Calculated properties

According to rev-vdW-DF2//r2SCAN+rVV10, the reaction O-H* + Si2H6 → O-SiH3* + SiH4 (first ligand exchange) on hydroxylated monoclinic HfO2(-111), with 2.3 terminal OH and 2.3 bridging OH per nm² (1.31 nm² cell) (remark: not checked against measurements) has a reactant E_ad (negative for exothermic adsorption) of -0.65 eV, a net energy change from isolated reactants to isolated products of -1.11 eV, an overall reaction energy at the most favourable site found (isolated reactants → isolated products) of -1.06 eV, a reaction energy from isolated reactants to adsorbed products (before desorption) of -1.48 eV and an energy of desorption of the volatile reaction product of 0.37 eV.